| crystal | system | functional | remark | result |
|---|---|---|---|---|
| the aqueous equilibrium [SbCl4(H2O)]⁻ + Cl⁻ ⇌ [SbCl5]²⁻ + H2O | - | PBE0-D3(BJ)/SMD//B3LYP-D4 with no outer waters | the same calculation in ωB97M-V/SMD missed its lab check; the method's mean absolute error on like measurements is 8.8 log units | log10 of the binding constant at 25 °C 3.9 |
| amorphous In-Ga oxide (In:Ga = 2:1) | In atom (bonded to 5 O at 2.09 to 2.52 Å), defect-free, quenched sample 2 | HSE06 on r2SCAN geometries | such values missed their lab check, which had only other elements; a learned potential made the glass | quadrupole coupling C_Q of ¹¹⁵In -231 MHz |